We ran GGA-PBEsol on diffusion of W along the coincidence interface between Ir(111) and Ti-terminated TiN(111) (periodic interface cell with 16:13 surface cells, 13.9° between the lattices, TiN strain 0.8% × 0.8%) (remark: the same calculation in r2SCAN missed its lab check; an idealized interface; metastable, as the host can rebuild around the defect) and found that its energy of the W–vacancy complex on Ir sites above the most stable W configuration there is 1.51 eV.